Calculated properties

Formula & Symmetry & Case & Method & Work function [eV] \\
\hline
LuTaC2 & R-3m & (10-14) surface & r2SCAN meta-GGA & 3.94 \\
Hf2TiPt3Zn3 (130) & Cmcm, orthorhombic & - & GGA-PBEsol & 4.29 \\
ScHf3Be4Ge4 (11-28) & P-3m1, trigonal & - & GGA-PBEsol & 4.26 \\
PaOs3B (111) & Pm-3m, cubic & - & r2SCAN meta-GGA & 4.74 \\
Nd3WCr2B12 (130) & Cmmm, orthorhombic & - & r2SCAN meta-GGA & 4.03 \\
CaMnB4 (100) & P4/mmm, tetragonal & - & r2SCAN meta-GGA & 1.95 \\
Nb12SnGe3 (110) & P-1, triclinic & - & r2SCAN meta-GGA & 3.79 \\
FeNiSi4 (110) & I4_1/amd, tetragonal & no spin & r2SCAN meta-GGA & 4.83 \\
SrPt2Si (0001) & R-3m, rhombohedral & - & r2SCAN meta-GGA & 1.94 \\
RuAl3 & I4/mmm & (112) surface & r2SCAN meta-GGA & 4.46 \\
BaPt2Au (10-14) & R-3m, rhombohedral & - & r2SCAN meta-GGA & 3.53 \\
RbAg2Au3 & Cmmm & (110) surface & r2SCAN meta-GGA & 2.55 \\
Mo6IrSi (201) & Pm-3, cubic & - & GGA-PBEsol & 4.63 \\
MnIn (101) & P4/mmm, tetragonal & - & r2SCAN meta-GGA & 4.26 \\
BaCaSn6 (112) & P4/mmm, tetragonal & - & DFT-LDA & 3.66 \\
BaCu2 (10-11) & P6/mmm, hexagonal & - & r2SCAN+rVV10 & 2.69 \\
ScZr2N3 & P-3m1 & (10-13) surface & GGA-PBEsol & 2.22 \\
CoGe2 & Fm-3m & (110) surface, no spin & GGA-PBEsol & 4.71 \\
SrNiAl4Si2 (10-17) & R-3m, rhombohedral & no spin & r2SCAN meta-GGA & 3.33 \\
MgPdAs & F-43m & (100) surface & GGA-PBEsol & 4.32 \\
Sr4Ta3VO12 (100) & P4/mnc, tetragonal & - & r2SCAN meta-GGA & 2.80 \\
Nb4WSi3 & I4/mcm & (101) surface & r2SCAN meta-GGA & 4.05 \\
half-Heusler LuNiBi (110) & - & no spin & r2SCAN meta-GGA & 3.65 \\
CsK8Br (100) & I4/mmm, tetragonal & - & r2SCAN+rVV10 & 2.15 \\
Ca2Rh3In (0001) & R-3m, rhombohedral & - & r2SCAN meta-GGA & 3.02 \\
Sc4SiB4S (11-22) & P-6m2, hexagonal & - & r2SCAN meta-GGA & 3.00 \\
Hf3RhO (130) & Cmcm, orthorhombic & - & GGA-PBEsol & 3.97 \\
Li2PdSi (113) & P4_2/mmc, tetragonal & - & r2SCAN meta-GGA & 3.20 \\
In4Bi3 (100) & P2_1/m, monoclinic & - & r2SCAN+rVV10 & 4.38 \\
PrRe4B4 (100) & P4_2/n, tetragonal & - & r2SCAN meta-GGA & 4.72 \\
wurtzite FeN & P63mc & (11-20) surface, no spin & GGA-PBEsol & 4.92 \\
MgScS2 (10-17) & R-3m, rhombohedral & - & r2SCAN meta-GGA & 3.22 \\